Within r2SCAN+rVV10, CsSO₂F [P2₁/m, #11] is found to have a r2SCAN+rVV10 work of adhesion W_ad with Ag(001) of 0.34 J m⁻², an interfacial energy γ with the silver (001) surface calculated using r2SCAN+rVV10 of 1.09 J m⁻² and a wetting ratio with the silver (001) surface calculated using r2SCAN with the rVV10 van der Waals correction of 0.13.